Computed values

- (111) surface of CaF2, reaction CaBr* + F* + SiBr4(g) → CaBr2* + SiFBr3(g) at a top Ca atom (originally bonded to 7 F), 1.52 nm² cell: HSE06-D3(BJ)//r²SCAN+rVV10 (remark: not checked against measurements; a state may be metastable) ΔE of ligand uptake -0.73 eV
- a shorted capacitor of wurtzite Al0.67Sc0.33N (0001) between Ti-ended TiN(111) electrodes, 8 cation planes thick, ordered alloy with zigzag chains of the rarer cation, rock-salt TiN strained to fit the film, single domain, with Al in place of the metal of the electrode's first plane at its top interface, at the bottom electrode: LDA on r²SCAN+rVV10 geometries (remark: the same calculation in r2SCAN+rVV10 missed its lab check; the electrode is strained by up to 5.6%; an interface reacted; includes any change in the interface's bonding) Δφ_Bn on switching P from pointing toward the electrode to pointing away from it -0.92 eV
- amorphous In-Ga-Zn-O (In:Ga:Zn = 2:3:1), O atom (bonded to 1 In, 1 Ga and 1 Zn; 3.54 Å from the defect) at interstitial H (charge +1; as a hydroxyl; nearest metals Ga at 2.5 Å, Zn at 2.6 Å, Zn at 2.8 Å, In at 2.9 Å and In at 2.9 Å): r²SCAN (remark: not checked against measurements; a learned potential made the glass; without the cell's charged background, about 0.2 eV higher per unit of positive charge; with the core hole its sign may differ) O 1s binding energy shift without final-state effects, relative to the O average in the defect-free film -0.07 eV, initial-state ΔBE(O 1s) vs. the same atom without the defect 0.04 eV
- single Sn adatom at a triangular-microfacet step edge (B step) on the (0001) face of Ru: PBEsol (remark: the same calculation in r2SCAN+rVV10 missed its lab check on metal adatoms) adatom binding energy at the foot of the step, relative to the free atom (negative if bound) -5.555 eV
- a-InGaO (In:Ga = 3:1), O atom (bonded to 3 In and 1 Ga at 1.82 to 2.35 Å), defect-free, quenched sample 5: r²SCAN with semicore states (remark: such values missed their lab check; a learned potential made the glass) ¹⁷O NMR quadrupolar coupling parameter C_Q -2.93 MHz
- hydroxylated α-cristobalite SiO2(101) (single silanols, 4.9 OH/nm²), reaction B-O-H* + ZrCl4 → B-O-ZrCl3* + HCl (next cycle's ligand exchange; following O-H* + BCl3 → O-BCl2* + HCl and then O-BCl2* + H2O → O-BCl(OH)* + HCl and then O-BCl(OH)* + H2O → O-B(OH)2* + HCl; the grafted B is bonded to one O of the surface), 1.63 nm² cell: r²SCAN+rVV10 (remark: this method missed its lab check on barriers) activation energy from the adsorbed state 0.75 eV, energy of the activated complex with the isolated reactants taken as zero -0.39 eV, reverse barrier height measured from the adsorbed product state 0.27 eV, effective activation barrier E_eff (maximum height of any state above any preceding state, desorption included) 1.09 eV
- Ge(GeH3)2(OH)-GeH3 germanium cluster model with its Ge-Ge bond oxidized by H2O2 and HCl in aqueous solution, 3 further explicit waters, etchant at 1 mol/L, its parts already together, one-step oxidation: ωB97M-V/SMD//B3LYP-D4 (remark: this method missed its lab check) Gibbs free energy of association of the separated reactants into the reactant complex at 25 °C 0.4 kJ/mol, G_TS − G_reactants (separated reactants) for making 2 Ge-O bonds and breaking Ge-Ge and O-O, at 25 °C 128.2 kJ/mol, relative free energy of the product complex (PC) at 25 °C, with the sum of the isolated reactants set to zero -366.5 kJ/mol
- amorphous In-Ga-Zn-O (In:Ga:Zn = 1:1:2), O atom (bonded to 2 In and 2 Zn; 3.18 Å from the defect) at an O vacancy holding one H (charge +1; as H on metal; the missing O was bonded to 2 In and 2 Zn; nearest metals Zn at 1.7 Å, In at 2.2 Å, In at 2.5 Å, Zn at 2.7 Å and Ga at 3.2 Å): LAK on r²SCAN geometries (remark: such values missed their lab check; a learned potential made the glass) ¹⁷O NMR quadrupolar coupling parameter C_Q 1.97 MHz
- reaction Rh(C2H4)2(acac)* → Rh(CH3C(O)CHC(CH2)O)(C2H4)2* + H* on Rh(211) precovered with 7.3 CO per nm², 1.78 nm² cell, acac: acetylacetonate: harmonic transition-state theory on RPBE//rev-vdW-DF2 (remark: may be too fast, as any rise to the separated fragments isn't counted) log10 of the unblocked reaction probability per gas-surface encounter at 300 °C (no blocking by the layer) -35.1
- monoclinic HfO2, W substituting for Hf complexed with Si substituting for Hf, charge +1, spin 1/2, about C1 symmetry, nucleus: Hf with 7 O at 2.04 to 2.25 Å, 3.42 Å from the atom with the most spin: r²SCAN on HSE06 geometries net spin within the atom's Voronoi cell 0.008 electrons
- 4H-SiC, Os substituting for Si, 4H polytype, charge -1, spin 1/2, on the hexagonal site of Si, about Cs symmetry, nucleus: Os with 4 C at 2.00 to 2.06 Å, part of the defect and with the most spin: PBEsol on HSE06 geometries (remark: transition-metal guests' couplings missed their lab check; much of the isotropic part may be the PAW potential's error; the PAW potential made test molecules' isotropic parts too large; the orbital term is left out, and may be large; the isotropic part lacks core polarization) A_iso(¹⁸⁹Os) -21.6 MHz
- BAs (F-43m), interstitial beryllium at the 30° Shockley partial with an boron core, Burgers vector 1/6⟨112⟩, line along ⟨110⟩, glide plane (111), core structure: glide set, with its core atoms paired along the line, one defect per 13.5 Å of line: r²SCAN d_NN(Be), bulk, q = +2 2.07 Å, net charge on the beryllium atom from Löwdin population analysis, for the bulk defect with total charge +2 1.60 e
- alpha-Al2O3 (R-3c), C on Al's site next to Mg on Al's site, charge +2, spin 1, about C1 symmetry, nucleus: O with 4 Al at 1.88 to 2.05 Å, 4.47 Å from the atom with the most spin: HSE06 ¹⁷O Fermi contact term -14.3 MHz, ¹⁷O anisotropic HFCC A_aniso (A∥ = A_iso + 2A_aniso) -15.9 MHz, oxygen-17 quadrupole coupling constant (QCC) -1.37 MHz, EFG asymmetry parameter η 0.85, net spin within the atom's Voronoi cell 0.184 electrons, N_s↑ − N_s↓ in the atom's PAW sphere 0.005 electrons
- Sc single atom on free-standing 1L h-BN with a four-atom vacancy cluster (one N plus three neighbours) whose 6 rim atoms are substituted by O: RPBE on r²SCAN+rVV10 geometries (remark: not checked against measurements; leaving the opening costs more) trans-sheet penetration energy barrier measured from the as-landed position 0.37 eV
- CoSi2 (Fm-3m), Si lattice sites left vacant at random, 12.1 per 100 lattice sites, or 18% of the Si sites, begun with parallel moments, atoms at rest, averaged over directions: LDA + Kubo-Greenwood on PBEsol geometries (remark: the true value may be far higher, owing to localization; the lattice partly rebuilt itself on relaxing; a cell changed shape, which a film might not allow; not fully relaxed) spin-up residual resistivity (spin parallel to the initial moments) 520 μΩ·cm, residual electrical resistivity of the down-spin subband alone (initial moments taken as spin up) 520 μΩ·cm
- HfZrO4 (Pc), H interstitial complexed with Ga substituting for Hf, polar orthorhombic phase, Hf and Zr in alternate (001) planes, charge +1, spin 1/2, about C1 symmetry: PBEsol on HSE06 geometries (remark: a lower, rearranged state exists) summed spin population Σρ(Ga) 0.00 electrons, summed spin population Σρ(H) 0.00 electrons, summed spin population Σρ(Hf) -0.01 electrons, summed spin population Σρ(O) 1.02 electrons, summed spin population Σρ(Zr) -0.01 electrons